First-principles data

1. ScAlNb<sub>2</sub>O<sub>8</sub> in Cm, point defect V<sub>O</sub><sup>×</sup> (site 3 of 8), 36-atom cell: TASK theoretical largest eigenvalue gap in the neighborhood of the Fermi level 3.823 eV, theoretical energy of the lowest unoccupied state relative to the highest occupied state 0.506 eV
2. Na<sub>2</sub>Pb<sub>2</sub>S<sub>3</sub> in C2/m: WC theoretical bandgap 1.18 eV
3. CdZn<sub>2</sub>STe<sub>2</sub> in I-4m2, (100) surface plane, 8.4 Å film: HISS conduction band minimum below the vacuum level 3.52 eV
4. Zr<sub>2</sub>TiGe<sub>2</sub> in P4/mbm: mBEEF N(E) within ~0.4 eV of E<sub>F</sub> 0.835 states/eV per atom
5. HfNbSeTe<sub>3</sub> in Pm: r²SCAN+rVV10 N(E) within ~0.4 eV of E<sub>F</sub> 0.475 states/eV per atom
6. ZrSn<sub>4</sub>S<sub>7</sub>Se<sub>3</sub> in P3m1, point defect S<sub>i</sub><sup>×</sup>, 45-atom cell, from the pure elements: HSE06+D3(BJ) (remark: doubtful: it includes the strain energy of another functional's geometry) formation energy 0.65 eV
7. CaTl<sub>2</sub>I<sub>4</sub> in C2/m: DFT (r2SCAN) (remark: doubtful: it includes the strain energy of another functional's geometry) E<sub>form</sub> -1.33 eV atom⁻¹
8. CaSn<sub>2</sub>Bi<sub>2</sub> in R-3m: DFT (r2SCAN) unit cell dimension a 4.540 Å, unit-cell parameter c 27.44 Å, D<sub>calc</sub> 7.074 g/cm³, average nearest-neighbor distance 3.093 Å, shortest interatomic distance 3.045 Å